At the PBEsol level, a random distribution of Zr on the Al sublattice of ruthenium monoaluminide (No. 221) (c = 2.8/100 per lattice site, or 6% relative to Al sites only) shows a minimum Zr–Zr nearest-neighbor distance of 3.12 Å, a d<sub>min</sub>(Zr–Al) of 2.92 Å, a d<sub>min</sub>(Zr–Ru) of 2.60 Å, a minimum Al–Al nearest-neighbor distance of 2.92 Å, a d<sub>min</sub>(Al–Ru) of 2.52 Å and a minimum Ru–Ru nearest-neighbor distance of 2.86 Å.